## amorphous oxide of In and Ga in the atomic ratio 1:2, Ga atom (bonded to 5 O; 3.76 Å from the defect) at an O vacancy (charge +2; the missing O was bonded to 3 Ga; nearest metals Ga at 1.9 Å, Ga at 2.2 Å, Ga at 2.6 Å, In at 2.8 Å and Ga at 3.1 Å)
LAK on r2SCAN geometries results
remark: such values missed their lab check; a learned potential made the glass; includes a lasting rearrangement of the glass
⁷¹Ga NMR quadrupolar coupling parameter C_Q: -16.7 MHz